At the DFT-HSE06 level, Ag1 Br4 Co1 Cu1 in I-4 (+1.5% uniaxial deformation along [110]) shows a calculated band gap of 3.08 eV.

According to rVV10, Au2Tl2I3Br5 in P1 (+1.5% biaxial strain in the (001) plane) (remark: without LO-TO splitting) has a highest zone-center phonon frequency of 216 cm-1.

At the MACE-MPA-0 (machine-learned potential) level, As2 Cd2 Ge2 P2 Pb1 Sn1 in P1 (under biaxial strain of -1.6% in the (100) plane) shows a lowest optical phonon at the zone centre (negative if imaginary) of 26.92 cm⁻¹.

According to r²SCAN+rVV10, MoSSe in Cm (+1.5% biaxial strain in the (100) plane) has a calculated smallest direct gap of 1.312 eV.

At the DFT-r2SCAN level, InGa3As2P2 in Amm2 (remark: without LO-TO splitting) shows a highest zone-center phonon frequency of 346 cm-1.

According to DFT-HSE06, CuAu-ordered Ga₀.₅Al₀.₅As in P-4m2 (under biaxial strain of -2.25% in the (100) plane) has a calculated band gap of 1.66 eV.

At the DFT-PBEsol level, Au1 Cr1 Te4 in P2/m (remark: not the ground state) shows a lowest optical phonon at the zone centre (negative if imaginary) of 53.55 cm⁻¹.

At the DFT-r2SCAN level, Mg2PbS3 in P-3m1 (+2% biaxial strain in the (0001) plane) shows an energy relative to the unstrained cell of 6.330 meV/atom and a mean in-plane stress, positive in tension of 2.464 GPa.

At the DFT-r2SCAN level, Ga3AlSb2As2 in Fmm2 shows a volume of 25.8 Å³/atom.

At the MACE-MPA-0 (machine-learned potential) level, Au1 Co1 Sn2 in P-3m1 shows a bulk modulus of 98 GPa.

At the DFT-r2SCAN level, lutetium(III) selenide (Lu₂Se₃) in R-3c shows a formation energy of -2.07 eV/atom.

At the DFT-r2SCAN level, Cr1 Hf2 N1 in Immm (remark: doubtful: the run may have ended in a false, metastable or unconverged electronic or spin state) shows a volume of 15.2 Å³/atom.

According to DFT-PBEsol, Ag1 Mg2 Ti3 in P4/mmm (remark: doubtful: it relaxed to a cell whose proportions differ from the given one's by over 8%) has a lowest optical phonon at the zone centre (negative if imaginary) of 109.5 cm⁻¹.

According to PET-OMAD-S (machine-learned potential), Na2 Se4 Sn1 Zr1 in P2/m has a bulk modulus of 38 GPa.

At the DFT-PBEsol level, Ba4 Cu1 O6 Zn1 in C2/m shows a shear modulus (Hill average) of 36.83 GPa, a Young's modulus (Hill average) of 96.71 GPa, a largest spin moment on one atom of 0.490 μB, a Poisson's ratio (Hill average) of 0.313, a longitudinal speed of sound in a polycrystal of 4.618 km/s and a transverse speed of sound in a polycrystal of 2.409 km/s.

At the DFT-r2SCAN level, Al1 In2 Lu1 S1 Se5 in P1 shows a mean distance from Se to its 4 nearest neighbours of 2.728 Å.